We ran DD-PBE0 on Ga3AlPAs3 [Amm2] (+0.75% biaxial strain in the (001) plane) and found that its calculated lowest direct bandgap is 1.384 eV.

When NiCo4 [#87] is calculated with HSE03, the DOS near E_F (about ±0.4 eV) is 0.439 states/eV per atom, the spin polarization near E_F is -53.75 % and the highest spin moment of any atom is 1.996 μB.

We ran r2SCAN+D3(BJ)-ATM on VRhPtZn [#119] and found that its net spin moment is 0.23 μB per atom.

We ran r2SCAN+SOC on WTi5C3N3 [#99] and found that its calculated band gap is 0.00 eV.

We ran r2SCAN+SOC on VW [#227] (ε_biax = -0.75% in the (111) plane) and found that its calculated band gap is 0.00 eV.

When Mg3Y2Sc [#123] is calculated with HSE (remark: without LO-TO splitting), the ω_max(Γ) is 243 cm-1.

We ran optPBE-vdW on pyrite-type CdO2 and found that its maximum phonon frequency at Γ (simulation cell) is 805.7 cm-1.

When Hg3MgS2Se2 [#35] is calculated with WC (remark: doubtful: it includes the strain energy of another functional's geometry), the E_form is -0.45 eV/atom.

We ran r²SCAN on Y3Zn2Si [P4/mmm] and found that its cell volume per atom is 22.3 Å³/atom.

We ran GGA-PBEsol on Hf2In2N [#166] (at 4 GPa) and found that its DOS near E_F (about ±0.2 eV) is 0.369 states/eV per atom.

We ran r2SCAN+rVV10 on Ge2SSe3 [#2] and found that its cell volume per atom is 22.7 Å³/atom.

We ran r2SCAN+rVV10 on HfZrS2Te2 [P-3m1] (+1.5% biaxial strain in the (0001) plane, other dimensions held) and found that its mean nearest-neighbour (NN) spacing is 2.736 Å, its smallest first-neighbour distance of hafnium is 2.862 Å and its d_max from Hf to its first coordination shell is 2.862 Å.